* CoVSi4 (R-3m, #166): PET-OMat-S (machine-learned potential) bulk modulus 142 GPa